Computed values

formula; symmetry; case; theory; remark; result; expt.
O3-type NaCoO2; -; (11-20) surface, film thickness 8.7 Å; r2SCAN; -; conduction band minimum below the vacuum level 3.1 eV; -
CuGaO2; Pna21; (100) surface, 8.0 Å film; PBEsol; -; "⟨d_NN⟩ 1.848 Å; height difference between the highest and lowest nuclei in the film 6.307 Å; shortest nearest-neighbor distance 1.790 Å"; -
zinc-blende GaP; F-43m; neutral P-on-Ga antisite, 32-atom cell, P-rich; SCAN; doubtful: it includes the strain energy of another functional's geometry; defect formation energy 2.3 eV; -
ScInGa2Al4P8; Pm; -; PBE0; doubtful: it includes the strain energy of another functional's geometry; ΔE_mix vs. Pm InGaAl2P4 and Pm ScGaAl2P4 -0.273 meV per atom; -
SiO2; -; (010) film, about 9 Å thick; PBE; -; VBM depth below vacuum 6.6 eV; -
CdZnNBr; R3m; (11-20) surface, film thickness 3.5 Å; revPBE+D3(BJ); -; conduction band minimum below the vacuum level 3.7 eV; -
β-Ti3Au; Pm-3n; Zn substituting for Au, 1 in 8; PBEsol; -; near-Fermi-level density of states (DOS, window half-width ≈ 0.4 eV) 1.080 states/eV per atom; -
ordered Zr0.5Ti0.5Si; Pmn21; (1 0 0) surface, film thickness 3.7 Å; LDA; -; WF 4.3 eV; -
ordered Mg0.5Zn0.5Se; P3m1; In atom occupying a Zn lattice site, 1 of 9 replaced; r2SCAN+D3(BJ)-ATM; doubtful: the moment doesn't fit the electron count, so bands are partly filled on this k-mesh; "M_tot per cell 0.500 μ_B; largest on-site spin moment 0.107 μ_B"; -
chalcopyrite ZnGeP2; -; Al atom occupying a Ge lattice site, 1 of 8 replaced; LDA; -; "cell length a 5.367 Å; cell parameter along the c axis 10.71 Å; average distance from the dopant site to its 4 nearest neighbors 2.337 Å; volume change per atom 0.069 %"; -
ilmenite TiFeO3; R-3; -; PBEsol; -; "near-Fermi-level density of states (DOS, window half-width ≈ 0.4 eV) 0.387 states/eV per atom; near-E_F spin polarization -99.58 %; largest on-site spin moment 3.542 μ_B"; ordered moment 4 μB (for Fe, approximate, neutron diffraction)
SnSi3CGe3; Cm; (0 1 0) surface, film thickness 7.6 Å; HSE06; doubtful; WF 3.8 eV; -
TiSiC2; P63mc; (10-10) surface, film thickness 8.4 Å; PBE; -; conduction band minimum below the vacuum level 4.3 eV; -
fluorite-type CoSi2; Fm-3m; (110) surface, 9.4 Å film; PBEsol; -; E_surf 2.0 J/m2; -
Rb2CdI4; I4/mmm; -; MS2; -; harmonic average of the effective mass of holes over crystal directions 0.572 m_e; -
TiO2; Imma; neutral Ti-site vacancy, 30-atom simulation cell, +3% equibiaxial strain parallel to (100); PBEsol; doubtful; "M_tot per cell 4 μ_B; largest on-site spin moment 0.473 μ_B"; -